DFT results

formula & symmetry & theory & remark & formation energy [eV per atom] \\
\hline
NbScCa$_2$O$_6$ & #123 & revPBE & doubtful: it includes the strain energy of another functional's geometry & -2.84 \\
Mg$_5$Se$_2$Te$_3$ & #119 & PBE & doubtful: it includes the strain energy of another functional's geometry & -1.01 \\
PbSnSi$_6$ & #160 & RPBE & - & 0.22 \\
Pr2NiO4 & P42/ncm & PBE+U & - & -2.98 \\
Mn3Ni4AgO12 & R-3 & PBE+U & - & -1.25 \\
SnWS$_4$ & #164 & vdW-DF-cx & - & -0.64 \\
Ge$_2$Si & #63 & r²SCAN & - & 0.03 \\
SnC$_3$O$_8$ & #12 & LDA & - & -0.15 \\